{"formula": "SbCl5", "sg": "P63/mmc, hexagonal", "xc": "r2SCAN+D4, harmonic", "r2SCAN frequency of the lowest optical mode at Γ (negative values denote imaginary frequencies) [cm-1]": -13, "r2SCAN frequency of the highest-lying Γ phonon before the LO-TO correction [cm-1]": 383, "lowest r2SCAN vibrational frequency among modes that double the unit cell (negative for an imaginary mode) [cm-1]": -13, "softest unstable phonon frequency calculated with the r2SCAN functional (negative, or 0 if there is none) [cm-1]": -13, "r²SCAN maximum phonon frequency ω_max [cm-1]": 402}
{"formula": "LiAgO2", "sg": "Cmme", "xc": "r2SCAN", "ρ [g/cc]": 5.39, "energy above the lowest-energy combination of other phases [meV atom⁻¹]": 39}
{"formula": "Fe3GaAs", "sg": "P-6m2, hexagonal", "xc": "PBE", "largest atomic magnetic moment [μ_B]": 2.30, "magnetisation μ_0M [T]": 1.05, "absolute spin polarisation at the Fermi level [%]": 33, "energy advantage of parallel spin alignment over the best alternative arrangement [meV per magnetic atom]": 67.5}
{"formula": "Ag2PdO4", "sg": "P42/mmc", "case": "no spin", "xc": "PBE", "shear modulus μ [GPa]": 24, "Young's modulus of elasticity [GPa]": 69}
{"formula": "Ba2LaNbO6", "sg": "I4/m, tetragonal", "xc": "HSE06", "net spin moment [μB/atom]": 0.00}
{"formula": "LiCo2Mn3O8", "sg": "Cm, monoclinic", "xc": "r2SCAN", "ρ [g/cc]": 5.00, "energy above the lowest-energy combination of other phases [meV atom⁻¹]": 24, "atomization energy per atom [eV/atom]": 4.96}
{"formula": "calcite-type AlBO3", "xc": "diffusion Monte Carlo on cohesion (with LDA's fixed nodes, against r2SCAN)", "diffusion Monte Carlo correction to the cohesive energy [eV/atom]": -0.02}
{"formula": "K5IO6", "sg": "Cm, monoclinic", "xc": "r2SCAN", "formation energy from the elements [eV/atom]": -1.37}